DFT results

G₀W₀@r2SCAN predicts that SrGe(PO4)2 (C2/c) has a calculated difference between the direct and fundamental G0W0 band gaps without excitonic effects of 0.17 eV.
r2SCAN predicts that Ge1 H1 In1 Sr1 (No. 156) has a volume of 22 Å^3/atom.
r2SCAN+rVV10 gives Cd1 Ge2 O5 (No. 2) a ρ of 6.32 g/cm³, an energy relative to competing phases of 9 meV atom⁻¹ and a cohesive energy per atom of 4.73 eV atom⁻¹.
r2SCAN gives Ti3N2 (C2/m) a bulk modulus of 215 GPa.